First-principles data

- single added water, H₂O or 2OH, in amorphous In–Zn–O (In:Zn = 5:1 at.), at a site beside a void where it rests at charge 0 as two hydroxyls, with O bonded to Zn at 2.00 Å, In at 2.27 Å, In at 2.28 Å, and O bonded to Zn at 2.10 Å, In at 2.20 Å, In at 2.22 Å: HSE06 (relaxed in HSE06) (remark: a learned potential made the glass; not checked against measurements, and a related check on crystals missed; one site in one model; includes a lasting rearrangement of the glass) energy as two hydroxyls less that as the whole molecule -0.70 eV